Calculated properties

formula & symmetry & functional & mean electron effective mass [electron masses] \\
\hline
LaTiSbO$_{6}$ & P$\bar{3}$1c, #163 & r²SCAN & 1.70 \\